Crystal; Space group; Case; Method; Valence band maximum below the vacuum level [eV]
AgCuIn2S4; I-4, #82; (100) face, thickness t = 11.2 Å; HSE06; 5.7